- *SiH3N(C(CH3)(NCH3))(CH3) dissociation to *Me-amd + *SiH3 on the Si termination of RhSi(011) (MnP-type cell with b < a < c), Me-amd: N,N'-dimethylacetamidinate: RPBE//rev-vdW-DF2 (remark: a lower path, on which other bonds change too, may exist; it probably has a faster way to split; only an estimate, as no saddle converged) E_TS − E_IS, with the adsorbed reactant as initial state 0.54 eV, transition-state energy referenced to the vapour-phase reactant 0.41 eV
- [Ni(NO3)3(H2O)3]− in water, octahedral, triplet, ligand bound by 3 O; ligand, in any protonation state: nitrate: B3LYP-D4/C-PCM with no outer waters O–H distance for the bond involving the most positive hydrogen atom 0.971 Å, zero-point energy (ZPE) 325.1 kJ/mol, coordination number of nickel 6